## tetragonal caesium superoxide
HSE06+D3 results
spin moment per O atom: 0.30 μ_B